First-principles data

formula & symmetry & case & method & remark & result \\
\hline
low-density amorphous InGaZnO4 (5.24 g/cm³) & - & Zn atom (neighbours O at 1.91, 1.96, 2.01 and 2.08 Å; nearest metal Zn at 3.11 Å), sample 4, generated by quenching, no defect introduced & HSE06 ΔSCF on r2SCAN geometries & not checked against measurements; a learned potential made the glass & XPS chemical shift ΔE_b of the Zn 2p level relative to its mean in the defect-free film -0.49 eV \\
amorphous SiO2 with 4.1 OH per 100 Å² of surface & - & H2O adsorbed on a full inhibitor layer of pivalic acid (bound by tBuCOOH + OH* → C5H9O2* + H2O; 2.8 per nm²), 1.45 nm² periodic slab model & rev-vdW-DF2//r2SCAN+rVV10 & r2SCAN+rVV10 missed its lab check on layers' densities and losses; one patch of a glass that a learned potential made; the slab has a lower form & energy change on adsorption of the intact molecule (negative if bound) -0.46 eV \\
NiSi & Pnma & random distribution of P on the Si sublattice, Si-site fraction 12%, overall site fraction 6.2/100, no phonons, direction-averaged & LDA + Kubo-Greenwood on PBEsol geometries & not checked against measurements; the extrapolation to zero broadening is over 20% unsure & ρ_0 13.4 μΩ·cm; specific residual resistivity of the defects ρ_0/c 2.1 μΩ cm per % of sites \\
gaseous Si(OH)(OtBu)2⁺ & - & singlet, cation of: bis(tert-butoxo)(hydroxo)silicon & ωB97X-D3(BJ) & - & zero point energy (ZPE) 7.354 eV \\
cleavage of the Si-H bond in SiH3-H by aqueous F⁻ & - & extra explicit waters: 3, etchant: 1 M, mechanism: associative & r2SCAN-D4/SMD//B3LYP-D4 & this method missed its lab check; the change with temperature is unreliable & log10(k_Eyring/s⁻¹) per bond at 80 °C with 1 mol/L etchant -1.8 \\
an antiparallel bilayer of SnSe2 on HfSe2 in AbC BaC stacking & - & sites lettered from the bottom, anions in capitals, strained to a common lattice & optB86b-vdW & not checked against measurements & electrostatic potential of the top vacuum region relative to the bottom one -76.1 mV; interlayer shear frequency ω_S in the rigid-layer model 11.3 cm⁻¹; interlayer breathing frequency ω_LB in the rigid-layer model 26.6 cm⁻¹ \\
unsupported 8-cation-layer slab model of the (0001) surface of α-Al2O3 (corundum, R-3c) & - & planes indexed in a 4.8 × 4.8 × 13.0 Å lattice, strained by +2% along both in-plane axes, bare surfaces & r2SCAN+rVV10 & not checked against measurements & effective co-ordination number of cation layer 1, counting inwards from each face and averaging the two 4.3; effective co-ordination number of cation layer 2, counting inwards from each face and averaging the two 5.9; effective co-ordination number of cation layer 3, counting inwards from each face and averaging the two 5.8; effective co-ordination number of cation layer 4, counting inwards from each face and averaging the two 5.8 \\
ZrGeTe & P4/nmm & r2SCAN structure & PBEsol + Boltzmann transport with a constant mean free path & not checked against measurements & Δρ_⊥/ρ_0 (orbital, averaged over three axes, Bλ = 100 T·nm) 3.4 %; Δρ_⊥/ρ_0 (orbital, averaged over three axes, Bλ = 1000 T·nm) 120 %; longitudinal orbital MR (three-axis average, field × mean free path = 100 T nm) 2.7 %; longitudinal orbital MR (three-axis average, field × mean free path = 1000 T nm) 56 % \\
zinc-blende AlSb & - & substitutional Ru on the Al site & G0W0 from r2SCAN + r2SCAN+rVV10 relaxation energies & spin-orbit coupling matters here, and is left out; less sure for a partly filled d or f shell; a charge may not be stable; not converged with the cell's size; not checked against measurements & trap level E_t − E_v (-/0) 1.38 eV \\
H-Si(100)(2×1) with one Si-H bond on each dimer atom & - & recoil ejection of H from the surface, kick 25° from the outward normal at a random open azimuth to the H atom, which has 1 H-Si bond to the surface and is outermost, 1.18 nm² cell at 0 K, one trajectory after a recoil of 3.866 eV & r2SCAN molecular dynamics & - & surface-normal KE of H (t = 2.46 fs) 2.01 eV; surface-normal KE of H (t = 5.25 fs) 0.88 eV; surface-normal KE of H (t = 10.78 fs) 0.33 eV; surface-normal KE of H (t = 18.32 fs) 0.17 eV; surface-normal KE of H (t = 27.14 fs) 0.13 eV \\
SiC & F-43m & Lomer edge dislocation, Burgers vector 1/2⟨110⟩, line along ⟨110⟩, glide plane (001), core structure: 5/7 ring, dipole array with cores 15 Å apart & HSE06 on r2SCAN geometries & not checked against measurements; the crystal between the cell's cores is strongly sheared & average dislocation energy per unit length for the carbon and silicon cores, core and elastic terms included 2.494 eV/Å \\
H–La pair (neutral atoms, isolated) & - & lowest electronic state found, unrestricted calculation & scalar-relativistic r2SCAN & - & 2M_S at R = 0.15 Å 0.00; 2M_S at R = 0.2 Å 0.00; 2M_S at R = 0.25 Å 0.00; 2M_S at R = 0.3 Å 0.00; 2M_S at R = 0.35 Å 0.00; 2M_S at R = 0.4 Å 0.00 \\